Task: estimate the r2SCAN result for MgSiB in R3m (remark: metallic, and in good metals electrons carry most of the heat).
Answer: ratio of bulk modulus to shear modulus 1.45, compressional wave velocity 8.82 km s⁻¹, transverse sound velocity 5.29 km s⁻¹, average speed of sound 5.85 km s⁻¹, Debye temperature T$_{D}$ 723 K and κ$_{ph}$,min 1.9 W/(m·K)

Q: What does r2SCAN give for magnesium manganese sulfide (MgMn$_{4}$S$_{8}$) in F$\bar{4}$3m?
A: The reflectivity (450 nm) is 34 %, the reflectivity (550 nm) is 31 %, the reflectivity (633 nm) is 30 % and the reflectivity (650 nm) is 31 %.